In8Rh7Ru2Ni7Mg8 (No. 115), (100) surface by RPBE => N adsorption energy (RPBE) 0.00 eV, O adsorption energy (RPBE) -0.33 eV, RPBE adsorption energy difference E_ads(N) − E_ads(O) 0.34 eV
HfTi2HgC2Bi (No. 160) by r2SCAN => magnetic moment per atom 0.00 Bohr magnetons per atom